DFT results

crystal & symmetry & experiment & method & energy of formation [eV per atom] \\
\hline
Mn7SiO12 & I4_1/acd, tetragonal & formation enthalpy -4260 kJ/mol (braunite, 298.15 K) & rev-vdW-DF2 & -1.94 \\